Computed values

1. Y5Pd4Ga [P4/mmm], (110) surface, 7.4 Å film: DFT (r2SCAN) electron work function 3.37 eV
2. YPtNi (10-10) surface [P-62m, hexagonal], 17.6-Å-thick slab: r2SCAN+rVV10 electron work function 3.46 eV
3. Sr2ZnGa2 (010) surface [C2/m, monoclinic], 7.1-Å-thick slab: HSE12 electron work function 3.31 eV
4. Ag2CrBr6 [R-3], sheet, 2 layers: MGGAC electron work function 6.85 eV